Computed values

compound & case & functional & remark & binding energy (positive if they attract) (Ba_Hf(0) + Zr_Hf(0) → Ba_Hf–Zr_Hf(0)) [eV] \\
\hline
baddeleyite-type HfO2 & Zr_{Hf}-Ba_{Hf} complex & PBE0 & the host may rearrange around Ba_Hf–Zr_Hf(0); the host may rearrange around Ba_Hf(0) & 0.04 \\